HSE06 gives an interstitial H atom in α-Al2O3 (R-3c) (charge 0, spin 1/2, about S6 symmetry, nucleus: Al with 6 O at 1.89 to 1.97 Å and 1 H at 1.93 Å, 1.93 Å from the atom with the most spin, mean of 2 alike) (remark: this charge is never the stable one; the isotropic part lacks core polarization) a smallest-magnitude principal component of A(²⁷Al) of -21.3 MHz, an intermediate-magnitude principal value of the ²⁷Al hyperfine tensor of -30.0 MHz and a largest-magnitude principal component of A(²⁷Al) of -30.0 MHz.

HSE06 gives As substituting for N in wurtzite AlN (charge +3, spin 1/2, about C1 symmetry, nucleus: Al with 4 N at 1.86 to 1.91 Å, 4.97 Å from the atom with the most spin) (remark: the isotropic part lacks core polarization) a smallest-magnitude principal component of A(²⁷Al) of 7.12 MHz, an intermediate-magnitude principal value of the ²⁷Al hyperfine tensor of 7.19 MHz and a largest-magnitude principal component of A(²⁷Al) of 13.3 MHz.